Compound & Space group & System & Method & Cell volume per atom [Å³/atom] \\
\hline
tetragonal Al1 B4 N5 & #82 & at a pressure of 4 GPa & r2SCAN & 7 \\